First-principles data

tialite (Al₂TiO₅) by hybrid DFT (HSE06) -> ΔHf -3.2 eV/atom; vs measured: formation enthalpy = -2625.5 kJ/mol (298 K)
Sr₃V₂O₈ [#5] by DFT (r2SCAN) (remark: doubtful: it includes the strain energy of another functional's geometry) -> ΔHf -3.2 eV/atom
In₃GeN [#221], pressure: 12 GPa by DFT (r2SCAN) -> average volume per atom 18 Å³/atom
MgPtNiIn [#216], pressure: 4 GPa by WC+SOC -> density of states within about 0.2 eV of the Fermi energy 0.500 states/eV per atom, mean Fermi velocity ⟨vF⟩ 6.636 10⁵ m/s
Ti₆TaAl₅ [#65] by hybrid DFT (HSE06) -> ΔHf -0.4 eV/atom
C₁₀F₈ [#14], uniaxial strain ε = +2.4% along [010] by HISS (remark: doubtful: the k-points may have missed a band edge, or a crossing of bands) -> conduction-band effective mass 7.96 m₀
Zr3Ni4Ge4 [Immm], +4.5% shear strain between [100] and [010] by AM05 -> density of states within about 0.4 eV of the Fermi energy 0.448 states/eV per atom
IrRhPt4Al8 [P2/m] by DFT-LDA -> density of states within about 0.4 eV of the Fermi energy 0.167 states/eV per atom
Mg₃Y₃PtAuAl [#174] by DFT-LDA (remark: doubtful) -> density of states within about 0.2 eV of the Fermi energy 0.826 states/eV per atom
Na2MgGeS4 [I-42m] by TASK -> conduction-band effective mass 0.71 m₀
NbCr₅Mo₆ [#71] by PET-OMat-S (machine-learned potential) -> ΔHf 0.1 eV/atom
CdI2-type NiO₂, uniaxial strain ε = -0.8% along [11̄00] by HSE06+D3 -> cell length a 2.745 Å, volumetric mass density 4.993 g cm⁻³, average nearest-neighbor distance 1.841 Å, shortest Ni nearest-neighbour distance 1.841 Å, d_max from Ni to its first coordination shell 1.846 Å, avg. transverse strain εT 0.246 %
Fe4C3O [R-3m] by DFT (PBEsol) -> ΔHf 0.1 eV/atom
cinnabar (HgS) [P3221] by SCAN0 -> calculated direct gap Eg,dir 3.435 eV; vs measured: band gap = 2.0 eV (α (cinnabar, hexagonal))
CoPtNi₂Si₄ [#42], ordered, space group I4mm, 100% unlike pairs by optB86b-vdW -> calculated electronic band gap 0.0 eV
CaIn₂SnO₆ [#148] by DSH -> calculated electronic band gap 5.2 eV
corundum-type Mg₄Ta₂O₉ [#165] by hybrid DFT (HSE06) -> calculated electronic band gap 6.0 eV
BaPb₃S₄ [#123] by DFT (PBEsol) -> ΔHf -0.9 eV/atom
ordered BeS₀.₅Te₀.₅ [#122] by MACE-MPA-0 (machine-learned potential) -> C44 55.12 GPa, Poisson's ratio (Voigt–Reuss–Hill average) 0.227, polycrystalline longitudinal elastic wave velocity vl 5.776 km/s, transverse sound velocity vt of the polycrystalline aggregate 3.433 km/s, Debye temperature derived from elastic moduli 425.4 K
LuScCu₂O₂Se₂ [#99] by hybrid DFT (HSE06) -> strong-absorption onset (α = 10 μm⁻¹) 2.909 eV, reflectance at 589 nm 24.65 %, optical constant n at 589 nm 2.972, extinction coefficient at 589 nm 0.000, optical constant n at 193 nm 3.045, extinction coefficient at 193 nm 1.539
Pd₄In₃Sn₃ [#13] by PET-OMat-S (machine-learned potential) -> incompressibility 79 GPa
Fr₂NiH₄ [#139] by DFT (r2SCAN) -> conduction-band effective mass 0.51 m₀
SiC₂N₄ [#224], biaxially strained by +1.2% in the (111) plane by GW (G0W0@HSE06) -> strong-absorption onset (α = 10 μm⁻¹) 7.740 eV, reflectance at 589 nm 4.248 %, optical constant n at 589 nm 1.519, extinction coefficient at 589 nm 0.000, optical constant n at 193 nm 1.786, extinction coefficient at 193 nm 0.000
SnHg₂ZnTe₄ [#115] by PET-MAD-S 1.6+D3(BJ) (machine-learned potential) -> average volume per atom 35 Å³/atom
LiLuRhSb [#216], with the lattice vectors of LiScRhSb by DFT (PBEsol) -> incompressibility 146 GPa
Al₂W₅ [#166] by OFR2 -> density of states within about 0.2 eV of the Fermi energy 0.753 states/eV per atom
BeCu₂GeS₄ [#82] by rev-vdW-DF2 -> average volume per atom 17 Å³/atom
HfRhCuZn [#119], with the lattice vectors of HfRhPtZn by OFR2 -> density of states within about 0.2 eV of the Fermi energy 0.644 states/eV per atom, mean Fermi velocity ⟨vF⟩ 2.910 10⁵ m/s
Lu4ScIn5 [P4/mmm] by LDA (VWN) -> calculated electronic band gap 0.0 eV
Au5Al [P4/mmm], +1.6% biaxial strain in the (001) plane, other dimensions held by r2SCAN+D3(BJ) -> density of states within about 0.2 eV of the Fermi energy 0.283 states/eV per atom
Ti₄NiRh [#123], biaxially strained by -1% in the (001) plane by DFT (r2SCAN) -> strain along the (001) plane normal 1.178 %
NbSe₂ [#88] by vdW-DF-C09 (remark: doubtful: the gap is so narrow that the bands may be crossed or inverted) -> calculated direct gap Eg,dir 0.075 eV